Calculated properties

orthorhombic Ga1 O6 Sc3 (Cmc21)
functional: r²SCAN
isochoric specific heat at 298 K: 0.623 J/(g K)

tetragonal Al1 F1 O4 Sr3 (I4/mcm)
functional: r²SCAN
isochoric specific heat at 298 K: 0.492 J/(g K)

orthorhombic In1 N4 P1 Zn2 (Pmn21)
functional: r²SCAN
isochoric specific heat at 298 K: 0.413 J/(g K)

monoclinic Ag1 F5 Fe1 (C2/c)
functional: r²SCAN+U
isochoric specific heat at 298 K: 0.577 J/(g K)

FeSeS (Pmn21)
functional: r²SCAN
isochoric specific heat at 298 K: 0.387 J/(g K)

monoclinic O4 W1 Y1 (C2)
functional: r²SCAN+U
isochoric specific heat at 298 K: 0.339 J/(g K)

monoclinic Ge1 Na2 O4 Zn1 (Pc)
functional: r²SCAN
isochoric specific heat at 298 K: 0.631 J/(g K)

monoclinic Se6 Sn1 Te2 (C2/m)
functional: r²SCAN+rVV10
isochoric specific heat at 298 K: 0.256 J/(g K)

α-Li2MnSnS4
functional: r²SCAN
isochoric specific heat at 298 K: 0.558 J/(g K)

hexagonal Cu1 Ge1 Ho3 S7 (P63)
functional: r²SCAN
isochoric specific heat at 298 K: 0.318 J/(g K)

LuOBr (P4/nmm)
functional: r²SCAN+rVV10
isochoric specific heat at 298 K: 0.238 J/(g K)

rhombohedral lanthanum chromium borate (LaCr3(BO3)4) (R32)
functional: r²SCAN+U
isochoric specific heat at 298 K: 0.578 J/(g K)